VB2O4 (C2/c, monoclinic) / r²SCAN+U / shear modulus: 132 GPa / modulus of elasticity: 325 GPa
antiperovskite Ca3GeN / DFT (PBEsol) / shear modulus: 39 GPa / modulus of elasticity: 97 GPa
Ti2MoIn (Fm-3m, cubic) / r2SCAN meta-GGA / shear modulus: 42 GPa / modulus of elasticity: 115 GPa
Ba2Ag2Se3 (C2/m, monoclinic) / r²SCAN+rVV10 / shear modulus: 21 GPa / modulus of elasticity: 54 GPa
AgZn2GaS4 (I-42m, tetragonal) / r²SCAN+rVV10 / shear modulus: 27 GPa / modulus of elasticity: 74 GPa
La2W2N5H (Amm2, orthorhombic) / r2SCAN meta-GGA / shear modulus: 113 GPa / modulus of elasticity: 287 GPa
ZnAl2 (P-3m1, trigonal) / r2SCAN meta-GGA / shear modulus: 30 GPa / modulus of elasticity: 81 GPa
Ba2Zn3Si (Cm, monoclinic) / r2SCAN meta-GGA / shear modulus: 20 GPa / modulus of elasticity: 51 GPa
Cr6O11 (P-1, triclinic) / r2SCAN meta-GGA / shear modulus: 118 GPa / modulus of elasticity: 303 GPa
MgFe2PdO6 (R3, rhombohedral) / r2SCAN meta-GGA / shear modulus: 85 GPa / modulus of elasticity: 222 GPa
Sb2AsSe2 (C2/m) / r²SCAN+D4 / shear modulus: 18 GPa / modulus of elasticity: 46 GPa
rock-salt indium(II) telluride / DFT (PBEsol) / shear modulus: 17 GPa / modulus of elasticity: 45 GPa
Sr2Cu2ZrS5 (C2/m, monoclinic) / r2SCAN meta-GGA / shear modulus: 34 GPa / modulus of elasticity: 87 GPa
Ba2Cu2O3 (C2/m) / r2SCAN meta-GGA / shear modulus: 18 GPa / modulus of elasticity: 48 GPa
PdSn (Pnma, orthorhombic) / r2SCAN meta-GGA / shear modulus: 40 GPa
BiHg2I2 (P-1, triclinic) / r²SCAN+rVV10 / shear modulus: 7 GPa / modulus of elasticity: 18 GPa
CaZnAl3 (I4mm, tetragonal) / r2SCAN meta-GGA / shear modulus: 53 GPa / modulus of elasticity: 126 GPa
titanium(IV) oxide (P21/m, monoclinic) / r2SCAN meta-GGA / shear modulus: 73 GPa / modulus of elasticity: 192 GPa [observed: TiO2 (phase not stated): shear modulus 110 GPa (typical, dense ceramic), Young's modulus 288 GPa (polycrystal, 298 K)]
CaAgZn (Pnma, orthorhombic) / r2SCAN meta-GGA / shear modulus: 17 GPa / modulus of elasticity: 46 GPa
PtAg (P-6m2, hexagonal) / r²SCAN+rVV10 / shear modulus: 63 GPa / modulus of elasticity: 171 GPa
perovskite KUO3 / r²SCAN+U / shear modulus: 72 GPa
Cu2SnTeSe2 (Imm2, orthorhombic) / r2SCAN meta-GGA / shear modulus: 25 GPa / modulus of elasticity: 65 GPa
NaHf3N4 (Pm-3m) / r2SCAN meta-GGA / shear modulus: 188 GPa / modulus of elasticity: 450 GPa
Ni8AlSi2 (R-3c) / r2SCAN meta-GGA / shear modulus: 53 GPa / modulus of elasticity: 147 GPa
CaGeSe2 (Pm) / r²SCAN+rVV10 / shear modulus: 23 GPa / modulus of elasticity: 59 GPa
Cu2Ga2TeSe3 (C2) / r²SCAN+rVV10 / shear modulus: 31 GPa / modulus of elasticity: 80 GPa
Rb5GdMo4O16 (P2/m, monoclinic) / r²SCAN+U / shear modulus: 18 GPa / modulus of elasticity: 46 GPa
yttrium orthoscandate (Ibca, orthorhombic) / r2SCAN meta-GGA / shear modulus: 74 GPa / modulus of elasticity: 192 GPa
TbRhSb (Pnma, orthorhombic) / r2SCAN meta-GGA / shear modulus: 45 GPa / modulus of elasticity: 120 GPa
ZnBeO2 (Pna21) / r2SCAN meta-GGA / shear modulus: 87 GPa / modulus of elasticity: 224 GPa
Er2CuSe (Cmcm, orthorhombic) / r2SCAN meta-GGA / shear modulus: 40 GPa / modulus of elasticity: 104 GPa
Sr3Ga4O9 (P-1, triclinic) / r²SCAN+rVV10 / shear modulus: 32 GPa / modulus of elasticity: 84 GPa